| formula | symmetry | functional | remark | total energy with respect to the face-centered cubic phase [meV atom⁻¹] |
|---|---|---|---|---|
| gold | R-3m | DFT (PBEsol) | doubtful | 0.16 |
| palladium | R-3m | GFN1-xTB (tight binding) | - | 16.86 |
| platinum | Im-3m | LDA (VWN) | doubtful: it includes the strain energy of another functional's geometry | 126.6 |
| 9R copper | - | GFN1-xTB (tight binding) | - | 3.77 |